According to r2SCAN+rVV10//rev-vdW-DF2, the dissociation of adsorbed Al(CH₃) into adsorbed Al and CH₃ on the Ru(101̄5) surface (remark: the same calculation in rev-vdW-DF2 missed its lab check) has a forward barrier Ea,fwd, referenced to the adsorbed reactant of 0.11 eV.

According to RPBE//rev-vdW-DF2, the reaction Mo((CH3)3CN)2Cl2* → Mo((CH3)3CN)Cl2* + (CH3)3CN* on Mo(110) (remark: the barrier may be far too high, as the path may not begin at the reactant's lowest pose; it probably has a faster way to split; further bonds break past the saddle) has a forward barrier Ea,fwd, referenced to the adsorbed reactant of 0.76 eV and an ETS relative to the gas-phase reactant of -1.57 eV.

At the rev-vdW-DF2 level, CC(O)CHC(C)O* → CHC(C)O* + CCO* on Rh(211) precovered with 5.6 O atoms/nm² (in-plane cell area 1.07 nm²) (remark: this method missed its lab check on clean surfaces' barriers; the layer rearranges into a higher form than its reference, and a lower one may exist; the search may have missed a lower arrangement of the layer) shows a forward barrier Ea,fwd, referenced to the adsorbed reactant of 0.94 eV, a reverse barrier height, Eb,rev, from products at infinite separation on the surface of 1.13 eV and a transition-state energy relative to that on the clean surface, both referenced to the gas phase of 1.09 eV.

According to rev-vdW-DF2, the formation of cyclo[CCHCHCHCH]* and H* from a chemisorbed Cp ligand on Ir(211) (remark: this method missed its lab check) has a forward barrier Ea,fwd, referenced to the adsorbed reactant of 1.16 eV.